Ru(dmbd)(CO) adsorbed on Al-terminated RuAl(100), dmbd: 2,3-dimethylbutadiene / rev-vdW-DF2 / nearest-neighbour Ru_ads–Al_surf distance: 2.56 Å / shortest bond between an Ru atom of the adsorbate and an Ru atom of the surface: 3.00 Å / nearest-neighbour C_ads–Al_surf distance: 2.34 Å / longest intra-adsorbate Ru-C bond length: 2.33 Å / d<sub>max</sub>(C-C) within the adsorbate: 1.50 Å / length of the C–O bond in the adsorbed state: 1.18 Å